With PET-MAD-S 1.6 (machine-learned potential), we obtain for rhombohedral GaRu2Sc4Zn (R-3m, rhombohedral) a lowest ω_opt(Γ) (< 0 if imaginary) of 91.83 1/cm.
With TM, we obtain for magnesium at the iron position (MgFe) in L12 FePt3 (Pm-3m, cubic) (1/8 substitution) (remark: not the ground state) a density of states within about 0.4 eV of the Fermi energy of 0.892 states/eV per atom, a spin polarization near the Fermi level of -27.75 %, a net spin magnetic moment per cell of 30.47 μB and a maximum site-projected spin moment of 3.273 μB.
With GGA-PBEsol, we obtain for orthorhombic PbSn2Te3 (Immm, orthorhombic) a V/N of 31.9 Å^3/atom.
With HSE, we obtain for the (001) surface of Ca3Cu4Ga4 (I-43m) (11.1 Å film) a calculated electronic band gap of 0.00 eV.
Calculations on tetragonal Nb4RhTi4(100) surface (I4/mmm, tetragonal) (film thickness 9.6 Å) with GGA-PBEsol yield a surface formation energy of 2.17 J/m2.
Calculations on orthorhombic MnPt6Zn5(010) surface (Cmmm, orthorhombic) (film thickness 18.1 Å) with r²SCAN (remark: not the ground state) yield a surface formation energy of 1.76 J/m2.
Calculations on beryllium at the aluminum position (BeAl) (site 1 of 3) in monoclinic Al5As4GaSb2 (P2, monoclinic) (1/10 substitution) with TASK yield a calculated maximum bandgap in the neighbourhood of the Fermi energy of 1.646 eV and a calculated occupied-unoccupied gap of 0.000 eV.
With BLYP, we obtain for orthorhombic Al5NbPt2 (Fmmm, orthorhombic) a calculated electronic band gap of 0.00 eV.
Calculations on orthorhombic AlIn2Sb3(010) surface (Imm2, orthorhombic) (film thickness 6.8 Å) with GGA-PBEsol yield a conduction band minimum below the vacuum level of 4.56 eV.
Calculations on tetragonal In6Rh (P4/mmm, tetragonal) with r²SCAN yield a formation energy of -0.14 eV per atom.
With HISS, we obtain for orthorhombic MoNbW2(010) surface (Immm, orthorhombic) (film thickness 9.0 Å) a density of states within about 0.2 eV of the Fermi energy of 0.518 states/eV per atom.
Calculations on rhombohedral CGaTi2(11-20) surface (R-3m, rhombohedral) (film thickness 7.6 Å) with r²SCAN yield a work function Φ of 3.24 eV.